IrMoO5 (iridium molybdenum oxide) (P2_1/c, No. 14); r2SCAN+rVV10; crystal density 7.33 g/cm³; E_compound − E_competing phases 78 meV atom⁻¹; cohesion energy 5.52 eV per atom; density of states at the Fermi energy 0.16 per eV per atom